Computed values

Within r2SCAN, the hcp Ru(0001) / 2.4 O atoms per nm² / CsCl-type NiAl(110) junction (listed from the bottom up, matched at 13:7 surface cells, strained by up to 1.1%, close-packed rows parallel) (remark: an idealized interface; a lower structure may exist) is found to have an electrons lost per unit area by the O (Bader analysis, negative if gained) of -4.3 e/nm².
Within r2SCAN, the Mo-terminated A15 Mo3Si(001) / 7 O atoms per nm² / Mo2Si-terminated A15 Mo3Si(001) junction (stack given from the bottom upwards, close-packed rows aligned) (remark: an idealized interface) is found to have an electrons lost per unit area by the O (Bader analysis, negative if gained) of -9.2 e/nm².